Calculated properties

GGA-PBEsol gives FeCoPdCu (space group Pmmm) (-1.5% biaxial strain in the (001) plane) an electronic DOS in a window of about ±0.2 eV centered on the Fermi energy of 0.808 states/eV per atom, a Fermi velocity averaged over the Fermi surface of 2.849 10⁵ m/s, a spin polarization near EF of -60.96 %, a highest spin moment of any atom of 2.892 μ_B, an elastic strain energy of 5.116 meV atom⁻¹ and a mean in-plane normal stress in the tension-positive convention of -4.759 GPa.
r2SCAN+D3(BJ)-ATM predicts that β-cristobalite-type germanium dioxide (space group I-42d) (remark: without LO-TO splitting) has a highest-frequency Γ mode without LO–TO splitting of 934 cm^-1. As measured, GeO2 (rutile, P42/mnm) has a highest zone-centre phonon of 870 cm⁻¹ (B2g Raman).
GGA-PBEsol gives YGaAl2N4 (space group P-42m) a crystal density of 4.505 g/cm³, a mean nearest-neighbor separation of 1.970 Å, an a-axis lattice constant of 4.601 Å, a cell length c of 4.679 Å and a ⟨d⟩ from the Y site to its 4 NNs of 2.172 Å.
MACE-MPA-0 (machine-learned potential) predicts that CrMnB8 (space group C2/m) has a heat of formation of -0.29 eV atom⁻¹.
MACE-MPA-0 (machine-learned potential) gives YZr3 (space group Pm-3m) a heat of formation of 0.12 eV atom⁻¹.
rev-vdW-DF2 predicts that Ge2SbGaTe5 (space group P3m1) (ordered, space group P3m1, 10% unlike pairs) has a crystal density of 6.296 g/cm³, a mean nearest-neighbor separation of 2.893 Å, an a-axis lattice constant of 4.164 Å and a cell length c of 34.25 Å.
GGA-PBE gives ordered Zr1.5Ti0.5N (space group Pm) (under biaxial strain of +2.4% in the (010) plane) a calculated energy gap of 0.00 eV.
AM05 gives Y2OTe2 (space group P-6m2) (under uniaxial strain of +2% in the [0001] direction, other dimensions fixed) an elastic strain energy of 5.315 meV atom⁻¹ and a σ_uniaxial (tensile > 0) of 3.165 GPa.
DFT-LDA gives Fe2Pt2PdNi (space group Cm) an electronic DOS in a window of about ±0.2 eV centered on the Fermi energy of 0.925 states/eV per atom, a spin polarization near EF of -48.17 % and a highest spin moment of any atom of 2.893 μ_B.
r²SCAN predicts that Hf3NbO8 (space group Amm2) (+2.25% biaxial strain in the (001) plane) has a calculated energy gap of 0.00 eV.
REBO (force field) predicts that a nanosheet of MoS2 (molybdenum disulfide) (under an in-plane biaxial strain of +1.2%) has an elastic strain energy of 5.102 meV atom⁻¹ and a mean in-plane stress (σxx + σyy)/2 (negative in compression) of 2.299 N/m.
PET-OMat-S (machine-learned potential) gives cubic Heusler Ni2MnGa (remark: without LO-TO splitting) a highest-frequency Γ mode without LO–TO splitting of 249 cm^-1.